Simulation summary

Task: estimate the HSE06 + SOC result for BaBi2O5 in Cmcm.
Answer: S_undoped(300 K) -9 uV/K, S_undoped(600 K) -8 uV/K and S_undoped(900 K) -8 uV/K

Task: estimate the r2SCAN + SOC result for holes in AsGaInP in #160 (remark: The undoped crystal's own electrons and holes change the coefficient by 10 μV/K or more up to 10¹⁸ per cm³ at 600 K and up to 10¹⁹ at 900 K, and the second set's often at heavier doping and lower temperature too. Those values, of which some even have their sign reversed, hang on the gap, and on giving electrons and holes the same relaxation time. r2SCAN usually makes a gap too narrow. HSE06 gives these bands a gap of 0.61 eV).
Answer: Seebeck coefficient α for a doping density of 1e+18/cm³ at 600 K 153 uV/K, Seebeck coefficient α for a doping density of 1e+19/cm³ at 600 K 309 uV/K, Seebeck coefficient α for a doping density of 1e+20/cm³ at 600 K 167 uV/K and Seebeck coefficient α for a doping density of 1e+21/cm³ at 600 K 61 uV/K

Q: What does r2SCAN give for MgZnO2 in Pmc21 (at 300 K)?
A: The cubic force at classical thermal amplitudes (% of harmonic) is 21, the percent of heat-carrying phonon scattering due to four-phonon processes is 6 and the tunnelling contribution as a percentage of thermal conductivity is 1.

Q: What does r2SCAN give for AsBeGeP in #9?
A: The C44 is 77.8 GPa, the C55 is 77.8 GPa, the C66 is 47.8 GPa, the C15 is 0.4 GPa, the C25 is -0.3 GPa and the C35 is -0.6 GPa.

Task: estimate the r2SCAN + SOC result for electrons in BaZrGe2O7 in C2.
Answer: maximum power factor per unit relaxation time (PF/τ) at 300 K 3.3 ×10¹⁰ W/(m K² s), maximum power factor per unit relaxation time (PF/τ) at 600 K 8.2 ×10¹⁰ W/(m K² s) and maximum power factor per unit relaxation time (PF/τ) at 900 K 14 ×10¹⁰ W/(m K² s)

Task: estimate the r2SCAN result for BaGaF5 in P212121 (at 300 K).
Answer: Λ_median of heat-carrying phonons 9.5 nm, thermal-conductivity-weighted median phonon group velocity 2.1 km/s and median relaxation time τ of the heat carriers 4.0 ps

Task: estimate the HSE06 + SOC result for mobile electrons in Ag3S8TeY3 in #166.
Answer: maximum power factor per unit relaxation time (PF/τ) at 300 K 11 ×10¹⁰ W/(m K² s), maximum power factor per unit relaxation time (PF/τ) at 600 K 26 ×10¹⁰ W/(m K² s) and maximum power factor per unit relaxation time (PF/τ) at 900 K 33 ×10¹⁰ W/(m K² s)

Task: estimate the r2SCAN + SOC result for holes in klockmannite CuSe in P63/mmc (remark: The undoped crystal's own electrons and holes change the coefficient by 10 μV/K or more up to 10²¹ per cm³ at 300 K, up to 10²¹ at 600 K and up to 10²¹ at 900 K, and the second set's often at heavier doping and lower temperature too. Those values hang on the overlap, and on giving electrons and holes the same relaxation time. r2SCAN can close a real gap).
Answer: maximum power factor per unit relaxation time (PF/τ) at 300 K 1.3 ×10¹⁰ W/(m K² s), maximum power factor per unit relaxation time (PF/τ) at 600 K 5.5 ×10¹⁰ W/(m K² s) and maximum power factor per unit relaxation time (PF/τ) at 900 K 13 ×10¹⁰ W/(m K² s)

Q: What does HSE06 give for BiO6Y3 in #148?
A: The clamped-ion dielectric permittivity ε(∞) is 4.12, the refractive index (RI) is 2.03, the double refraction is 0.019, the sub-bandgap reflectance is 0.115 and the high-frequency polarizability α∞ is 18.9 Å³ per formula unit.

Task: estimate the r2SCAN result for BaCa2MgO8Si2 in #147.
Answer: linear strain along a (%) per 1% increase in volume 0.34 and percent change in lattice parameter c per 1% change in volume 0.32

Q: What does r2SCAN give for langasite-type Al3Ca3O14Si2Ta?
A: The rms thermal displacement of Si atoms parallel to c at 298 K is 0.069 Å, the rms displacement of Si perpendicular to c at 298 K is 0.074 Å, the rms thermal displacement of O atoms parallel to c at 298 K is 0.085 Å and the rms displacement of O perpendicular to c at 298 K is 0.097 Å.

Q: What does r2SCAN and r2SCAN+rVV10 give for AsPS3 in #46?
A: The maximum Pockels coefficient r_max is 8.06 pm/V, the maximum electro-optic figure of merit n³r is 65.0 pm/V and the largest n³r divided by the dielectric constant along the field is 15.5 pm/V.